Simulation summary

Calculations on BaNiO3 (P63mc) with r²SCANh (remark: doubtful) yield a theoretical largest Eg near the Fermi energy of 2.831 eV and a theoretical occupied-unoccupied gap of 2.831 eV.
With HSE06, we obtain for Ba3La3YO9 (R3) an atomic volume of 19.0 A^3/atom.
With HSE06, we obtain for Fe substituting for Cr in TiCr (P63/mmc) (1 in 18) (remark: doubtful: the cells may differ in a second way, such as a distortion that only some of them made, so their differences needn't come from the stated change) a substitution energy of -0.93 eV.
With MS-B86bl, we obtain for the point defect Mn_Nb in NbPd2Al3 (P4/mmm) (1-in-4 replacement) a DOS within ~0.4 eV of EF of 0.378 states/eV per atom, a spin polarization around the Fermi energy of -2.16 %, a net spin magnetisation per cell of 3.117 μB and a largest atomic spin magnetic moment of 3.404 μB.
With SOGGA, we obtain for the point defect P_Te (site 1 of 2) in BaIn2Te4 (Cccm) (1-in-16 replacement) a net spin magnetisation per cell of 1.003 μB and a largest atomic spin magnetic moment of 0.288 μB.
Calculations on the Ir3RhAl4 (100) surface (I4/mmm) (10.6 Å thick layer) with GGA-PBEsol yield a work function φ of 5.08 eV.
With SevenNet-l3i5+D3(BJ) (machine-learned potential), we obtain for CsLiTeBr5Cl (P1) an atomic volume of 36.8 A^3/atom.
With HISS+SOC, we obtain for the (11-20) surface of InGa3P3Sb (P3m1) (4.0 Å film) an E_vac − E_VBM of 6.06 eV.
Calculations on the MgNiSi (110) surface (Pnma) (10.1 Å thick layer) with GGA-PBEsol yield a work function φ of 4.26 eV.
With HSE12, we obtain for Ba3Pd2Ga2 (Immm) a DOS within ~0.2 eV of EF of 0.412 states/eV per atom.
Calculations on ScAl5N6 (P31m) with HLE16 yield a theoretical band gap Eg of 4.32 eV.
With PET-OMAD-S (machine-learned potential), we obtain for Sc2PtPdGa4 (Amm2) a bulk modulus K of 117 GPa.
Calculations on Ir2AgZn9 (P4/mmm) with r²SCAN yield a DOS within ~0.4 eV of EF of 0.278 states/eV per atom.
Calculations on the neutral point defect v_Hg (site 7 of 7) in Hg7Se2Te5 (Cm) (42-atom supercell, referenced to the pure elements) with GGA-PBEsol yield a formation enthalpy of 1.48 eV.
Calculations on the (100) surface of Fe5Sn (C2/m) (14.3 Å film) with HSE12s (remark: doubtful: it includes the strain energy of another functional's geometry) yield a surface energy of 1.55 J/m2.
Calculations on the point defect Fe_Pd in RhCoPd2As2 (P-4m2) (1-in-8 replacement) with WC yield a DOS within ~0.4 eV of EF of 0.415 states/eV per atom, a spin polarization around the Fermi energy of -33.43 %, a net spin magnetisation per cell of 2.488 μB and a largest atomic spin magnetic moment of 2.787 μB.
Calculations on the point defect Ag_Fe (next to 4 Fe and 4 Ge) in D03 Fe3Ge (4.17% Ag-doped) with PBEsol+DMFT yield a largest paramagnetic-state d-shell local moment at long times of 2.358 μB and a largest instantaneous d-shell magnetic moment of 2.612 μB.
With r²SCAN+rVV10, we obtain for the MnFe2PdNi2 (110) surface (P4/mmm) (7.4 Å thick layer) a work function φ of 4.63 eV.
With HSE06, we obtain for BPSe4 (I-4) a theoretical largest Eg near the Fermi energy of 2.038 eV and a theoretical occupied-unoccupied gap of 2.038 eV.
With GGA-PBEsol, we obtain for the Y2Mo2Ge2C (100) surface (C2/m) (13.7 Å thick layer) a work function φ of 3.57 eV.
With GGA-PBEsol, we obtain for the Hf3TiBi2P2 (11-20) surface (P3m1) (9.4 Å thick layer) a surface energy of 1.66 J/m2.
With HSE06, we obtain for the MnFeAs (10-10) surface (P-62m) (10.7 Å thick layer) a theoretical band gap Eg of 0.00 eV.
Calculations on the neutral point defect v_Ir in SrIrCuO5 (C2/c) (32 atoms per supercell) with r²SCAN (remark: doubtful: the cell, or its vacuum, may be too small for this result) yield an average nearest-neighbor outward relaxation at the defect site of 0.394 Å and a maximum atomic displacement in the host lattice of 0.924 Å.
Calculations on the neutral point defect v_Sr (12-fold site) in Sr3Zn2Sn2 (Immm) (35 atoms per supercell) with HSEsol yield a DOS within ~0.4 eV of EF of 0.391 states/eV per atom.
Calculations on Hf substituting for Nb (15-fold site) in Nb4Cu3 (Cmmm) (1 in 16) with r²SCAN yield a substitution energy of -0.37 eV.
With r²SCAN, we obtain for a 2D slab of HfTi2VSe8 (remark: doubtful: the k-mesh, or the interpolation on it, may be too coarse) a work function φ of 5.76 eV.
With HSE06, we obtain for Sb substituting for P in ScZr2P (Cmcm) (1 in 6) a DOS within ~0.4 eV of EF of 0.581 states/eV per atom.
Calculations on Cs6Tl3Ti3Br16Cl2 (Cm) (small pair separation) with HSE06 yield a theoretical occupied-unoccupied gap of 2.626 eV, a net spin magnetisation per cell of 3 μB and a largest atomic spin magnetic moment of 0.919 μB.
Calculations on the Zr5TaZn4 (110) surface (P4/mmm) (9.4 Å thick layer) with HSE06 (remark: doubtful: it includes the strain energy of another functional's geometry) yield a surface energy of 1.87 J/m2.
Calculations on a 2D slab of WMoS3Se (Pmn21) (number of layers: 1) with HSE06+D3 (remark: doubtful) yield an E_vac − E_VBM of 6.25 eV.
With PET-OMAD-S (machine-learned potential), we obtain for Sc8C4S2TeSe (Imm2) a ΔEf of -1.24 eV per atom.
With LDA, we obtain for the Li2CaGe (110) surface (Fm-3m) (11.6 Å thick layer) a surface energy of 0.93 J/m2.